Computed values

1. intermetallic Zr3Nb3Ir2 (Pmm2), keeping the Ti3Nb3Ir2 lattice: DFT-r2SCAN N(E) within ~0.2 eV of EF 0.703 states/eV per atom, arithmetic mean of the Voigt and Reuss shear moduli 91.22 GPa, Young's modulus E in the Hill approximation 247.6 GPa, Hill-averaged Poisson ratio 0.357, longitudinal sound velocity vl (polycrystalline) 5.867 km/s, transverse elastic wave velocity in the polycrystal 2.765 km/s
2. intermetallic Fe2PtNi5 (Cmmm): EAM (force field) average volume per atom 11.3 Å3/atom
3. Ba2InP2 (Cmc21), +1.5% biaxial strain in the (001) plane, other dimensions held: SevenNet-0 (machine-learned potential) (remark: doubtful: it relaxed to a cell whose proportions differ from the given one's by over 8%) total energy per atom referenced to zero strain 3.458 meV atom⁻¹, direction-averaged in-plane stress σip (positive for tension) 1.056 GPa
4. SrMoO4 (I41/amd): DFT-HSE06 (remark: doubtful: two programs disagree under PBEsol) hole effective mass mh* harmonically averaged over directions 9.317 m_0